Computed values

Task: estimate the SevenNet-0 (machine-learned potential) result for a neutral N interstitial (N_{i}) in La2RhSi3 in P6/mmm, hexagonal (relative to the pure elements, supercell of 24 atoms).
Answer: formation energy -0.5 eV

Q: What does HSEsol give for a (100)-oriented surface of Cs2AuH5 in I4mm, tetragonal (15.5 Å thick)?
A: The IP is 3.6 eV.